DFT results

With r2SCAN with semicore states, we obtain for an O atom (bonded to 3 In at 2.04 to 2.08 Å) in a-InGaZnO (In:Ga:Zn = 3:1:1) (melt-quench model no. 1, without defects) (remark: such values missed their lab check; a learned potential made the glass) a ¹⁷O C_Q of 4.03 MHz.